First-principles data

Calculations on the O vacancy in monoclinic HfO$_{2}$ (O site with CN = 4, charge q = 0, directional average) with r2SCAN + T-matrix and Boltzmann transport (remark: this method missed its lab check; the host's anharmonic force constants fit less well than usual; a lower structure may have been missed; this charge state may not be the stable one) yield a number density of defects degrading the 300 K lattice thermal conductivity by 10% of 1.9e+20 cm⁻³.
Calculations on the H-transfer step from adsorbed CCHCH(O)CHCC to the Ru(10$\bar{1}$1) surface, CCHCH(O)CHCC* → CCHCH(O)CCC* + H* with RPBE//rev-vdW-DF2 yield an activation energy (E$_{a}$) relative to the adsorbed reactant state of 1.50 eV.
Calculations on the reaction C3H9Si* + H2 → C3H10Si + H* at a full inhibitor layer of hexamethyldisilazane (bound by SiMe3(NHSiMe3) + H* → SiC3H9* + SiC3H11N; 0.7 per nm²) on methylated amorphous SiO$_{2}$ as a model for SiOCH, with 2.8 Si–CH$_{3}$ nm⁻² and 1.4 OH nm⁻² (1.45 nm² supercell) with rev-vdW-DF2//r2SCAN+rVV10 (remark: r2SCAN+rVV10 missed its lab check on layers' densities and losses; one patch of a glass that a learned potential made; the slab may have a lower form) yield an energy barrier with respect to the adsorbed state of 2.57 eV, a transition-state energy referenced to the reactants at infinite separation of 2.50 eV, a ΔE, separated reactants → adsorbed products of 0.88 eV, a reaction energy including product desorption, relative to the separated reactants of 1.33 eV and a desorption energy E$_{des}$ of the gas-phase product of 0.45 eV.
Calculations on the reaction MoCl5 → MoCl4* + Cl* on monoclinic ZrO$_{2}$($\bar{1}$11), hydroxylated (4.5 bridging OH per nm²) (1.33 nm² supercell) with r2SCAN+rVV10 (remark: not checked against measurements; other bonds change too) yield a ΔE, separated reactants → adsorbed products of -3.63 eV.
Calculations on strontium-doped Hf$_{0.5}$Zr$_{0.5}$O$_{2}$ in the polar Pca2_1 phase, Sr on 6.25% of cation sites with compensating V_O on 3.12% of O sites (unstressed, one Hf$_{15}$Zr$_{15}$Sr$_{2}$O$_{62}$ SQS, +P to −P along the lowest unconstrained path located, 32 f.u. switched) with r2SCAN+rVV10 yield a cell volume per cation at the saddle point of 33.65 Å^3 and a theoretical band gap (at the transition state) of 4.26 eV.
Calculations on the reaction SiCl3F* → SiCl2F* + Cl* on Si-terminated Mo3Si(110) with harmonic transition-state theory on RPBE//rev-vdW-DF2 (remark: DFT didn't follow the whole path) yield a 300 °C reverse rate constant per site at unit coverages, log10(k/s⁻¹) of 1.0 and a log10 γ at 300 °C, γ = reaction probability per gas-surface collision of -11.9.
Calculations on gaseous TiF4(AsH3)⁺ (doublet, in loosely held pieces, cation of: (arsine)tetrafluorotitanium) with ωB97X-D3(BJ) yield a charge on the Ti atom from Hirshfeld population analysis (HPA) of 0.88 e, a least positive Hirshfeld partial charge among the fluorine atoms of -0.21 e, a highest q$_{Hirshfeld}$ among the F atoms of -0.18 e, a Hirshfeld atomic spin population of titanium of 0.01, a lowest Hirshfeld atomic spin density among the F atoms of 0.00 and a highest Hirshfeld-partitioned spin population at a single F center of 0.05.
With rev-vdW-DF2, we obtain for one Ru atom filling a single Si vacancy in the top atomic layer of the Si-terminated (011) facet of IrSi (crystal axes b, a, c in order of increasing length) a Δz of Ru from the topmost clean-surface atoms (positive outward) of 0.30 Å, an off-site displacement of Ru of 0.43 Å, a closest ruthenium–silicon contact distance of 2.48 Å, a closest ruthenium–iridium contact distance of 2.52 Å, an atoms-in-molecules (AIM) charge of ruthenium of 0.07 e and a maximum displacement of the host atoms of 0.23 Å.
With scalar-relativistic r2SCAN, we obtain for an isolated neutral F–Sn atom pair (lowest-energy spin-unrestricted solution found) a N↑ − N↓ at 0.5 Å separation of 3, a N↑ − N↓ at 0.6 Å separation of 1, a N↑ − N↓ at 0.7 Å separation of 1, a N↑ − N↓ at 0.8 Å separation of 1, a N↑ − N↓ at 0.9 Å separation of 3 and a N↑ − N↓ at 1 Å separation of 3.
With LAK, we obtain for orthorhombic La$_{2}$Ni$_{2}$Zn in Immm (structure optimized with r2SCAN, axes chosen so that c > b > a) a (ρ₀λ)_a, constant mean free path of 12.3 ×10⁻¹⁶ Ω m², a resistivity–mean free path product for transport along b, constant-λ approximation of 16.7 ×10⁻¹⁶ Ω m², a c-axis ρ₀λ figure of merit in the constant-mean-free-path approximation of 27.5 ×10⁻¹⁶ Ω m² and a ρ$_{0λ}$ from the directionally averaged conductivity in the constant-mean-free-path approximation of 16.9 ×10⁻¹⁶ Ω m².
Calculations on the reaction Al-O + H2O → Al-OH + H-O of one molecule with one Al-O bond in amorphous Zr2Al2O7 (lowest found in a search over such bonds) with r2SCAN on r2SCAN+rVV10 geometries (remark: the same calculation in r2SCAN+rVV10 missed its lab check on reaction energies; a learned potential made the glass; the search is unsure in glasses with a metal; the attacked bond doesn't fully break) yield a ΔE$_{r}$ with respect to the isolated gas molecule and the empty glass host (exothermic if < 0) of -0.60 eV.
With LAK on r2SCAN geometries, we obtain for an O atom (bonded to 1 In, 1 Ga and 1 Zn; 3.28 Å from the defect) at an O vacancy holding two H (charge +2; as one H on metal and a hydroxyl; the missing O was bonded to 2 Ga and 1 Zn; nearest metals Ga at 1.9 Å, Ga at 2.0 Å, Zn at 2.9 Å, Ga at 3.3 Å and Ga at 3.3 Å) in amorphous phase of In-Ga-Zn-O with 1:3:2 cation stoichiometry (remark: such values missed their lab check; a learned potential made the glass) a nuclear quadrupole coupling constant C_Q of ¹⁷O of 4.61 MHz.
Calculations on an O atom (neighbours Ga at 1.82 Å (which has 3 O), In at 2.14 Å (6 O), In at 2.17 Å (6 O); 2.98 Å from the defect) at an O vacancy (charge +1; the missing O was bonded to 1 In and 2 Ga; nearest metals Ga at 1.8 Å, Ga at 2.1 Å, In at 2.6 Å, Ga at 3.3 Å and Zn at 3.6 Å) in amorphous In-Ga-Zn oxide (In:Ga:Zn = 3:2:1) with LAK on r2SCAN geometries (remark: not checked against measurements; a learned potential made the glass; it may ionize in a larger cell; this form is never the stable one in HSE06) yield an oxygen-17 isotropic hyperfine coupling (HFC) of -41.9 MHz, a ¹⁷O hyperfine principal value (smallest in magnitude) of -33.8 MHz, a principal ¹⁷O hyperfine coupling constant of intermediate magnitude of -34.0 MHz and a ¹⁷O hyperfine tensor eigenvalue of greatest magnitude of -57.8 MHz.
With r2SCAN+rVV10, we obtain for an anatase cell of 8 TiO$_{2}$ units with gallium replacing 2 of the titanium atoms and 2 Li in the interstices (lowest-energy configuration in the search, zero-stress geometry, symmetry P$\bar{1}$) (remark: not checked against measurements) an average length of the bonds to titanium of 1.954 Å, an ECoN(Ti) of 6, an average length of the bonds to gallium of 1.976 Å, an ECoN(Ga) of 6, an average length of the bonds to lithium of 1.919 Å and an ECoN(Li) of 4.1.
Calculations on a surface Ru atom (bonded to 6 Al and 4 Ru, and to 2 C of the adsorbate; 0.2 Å above the adsorbate-free surface's top heavy atom; one of 2 alike) beside intact adsorbed aniline on RuAl(110) (clean surface) (surface coverage 1.00 nm⁻²) with PBEsol ΔSCF on r2SCAN+rVV10 geometries (remark: its lab check passed, but had no case like this; its calibration, in a metal, may not carry over) yield a Ru 3d5/2 binding energy (referenced to the Fermi level, calibrated to one measured line) of 278.89 eV.
Calculations on the reaction SiH4(g) → SiH3* + H* (dissociative adsorption; SiH3 goes to the P atom and H to the Ge atom) at the two atoms of one dimer (bare Ge and bare P) on 2×1-reconstructed clean Ge(001) (2.56 nm² surface cell) with r2SCAN+rVV10 yield a d(Si-P) of the new bond, product of 2.25 Å and a d(H-Ge) of the new bond, product of 1.55 Å.
With HSE06 on r2SCAN geometries (VASP), we obtain for substitutional In on the Si site at the (3,1) single Shockley stacking fault on the (0001) plane in hexagonal SiC in P6$_{3}$mc (4H stacking, Zhdanov indices ordered towards the Si face, total charge -1 e) (remark: not checked against measurements; uncertain by about 0.005 eV from the potential step across the fault) a segregation energy (on the site nearest the fault plane, negative if bound, from the bulk's hexagonal site, from the side of the polar fault on which the guest's energy is lower) of 0.024 eV and a segregation energy (on the lowest site near the fault, negative if bound, from the bulk's hexagonal site, from the side of the polar fault on which the guest's energy is lower) of -0.072 eV.
With HSE06 on r2SCAN geometries, we obtain for Si3Ge (P-4m2) with Al on 4.17% of the Si sites (1.5×10²¹ cm⁻³) (ordered alloy, periodic array of neutral dopants, site beside 2 Si and 2 Ge, at the undoped r2SCAN lattice, site symmetry mm2, no spin-orbit coupling) (remark: not checked against measurements; another form is close in energy, and other methods may prefer it) a carrier group velocity at the Fermi surface divided by that of the pristine host band, corrected for the array's zone folding of 1, a spectral weight retained by the unfolded band at E$_{F}$ of 80 %, a site-projected band weight on Al (Fermi surface) of 5.4 % and a projected weight of the undoped band on the atom to be replaced, at the Fermi surface of 2.8 %.
Calculations on an O atom (neighbours Ga at 1.91 Å (which has 4 O), Zn at 2.01 Å (4 O), Zn at 2.02 Å (4 O), In at 2.47 Å (6 O)) in amorphous phase of In-Ga-Zn-O with 3:1:1 cation stoichiometry (quenched, defect-free, sample ID 1, 1 eV broadening applied, energy calibrant: measured ZnO peak) with r2SCAN with a full core hole (remark: not checked against measurements; a learned potential made the glass) yield a peak absorption cross section at the oxygen K edge (1st peak out of 3) of 1.06 Mb, an O K-edge absorption cross section at the 2nd of 3 peaks of 0.97 Mb and a σ$_{peak}$ (O K-edge XAS, peak 3 of 3) of 0.42 Mb.
With r2SCAN-D4//ωB97X-D3(BJ), we obtain for the gas-phase ion-pair formation e⁻ + BMe2(OEt) → BMe(OEt)⁺ + CH3⁻ + e⁻ (remark: not checked against measurements) a thermodynamic energy threshold E$_{thr}$ at 0 K of 9.85 eV.
Calculations on the gas-phase dissociative ionization e⁻ + Ni(O)H → NiO⁺ + H + 2 e⁻ with PBE0-D3(BJ)//ωB97X-D3(BJ) (remark: not checked against measurements; a ground state's spin is unsure) yield a thermodynamic energy threshold E$_{thr}$ at 0 K of 11.18 eV.
Calculations on the reconstructed clean β-Ga$_{2}$O$_{3}$(010) surface after replacement of 2.9 O atoms per nm² with 2 F each (1.37 nm² surface cell) with r2SCAN+rVV10 (remark: a rebuilt layer, which a real surface needn't reach) yield a change in the vacuum level from the unmodified surface, with potentials aligned deep in the slab of -0.91 eV.
Calculations on a palladium adatom on silver (111) with transition-state theory on RPBE with r2SCAN+rVV10's prefactor (remark: the same calculation in r2SCAN+rVV10 missed its lab check on barriers; only a scale, as the barrier is under 3 kT) yield a per-path rate constant for hopping in the lowest-barrier direction at 25 °C of 3.3e+11 s⁻¹, a per-path rate constant for hopping in the lowest-barrier direction at 100 °C of 4.7e+11 s⁻¹, a per-path rate constant for hopping in the lowest-barrier direction at 250 °C of 7.1e+11 s⁻¹ and a per-path rate constant for hopping in the lowest-barrier direction at 400 °C of 8.8e+11 s⁻¹.
Calculations on lead-doped ZrO$_{2}$ in the polar Pca2_1 phase, Pb on 9.38% of cation sites with compensating V_O on 4.69% of O sites (stress-free, one SQS (Zr$_{29}$Pb$_{3}$O$_{61}$), homogeneous switching, polar layers become spacers and spacers become polar) with HSE06 on r2SCAN+rVV10 geometries yield a theoretical band gap (at the transition state) of 4.08 eV.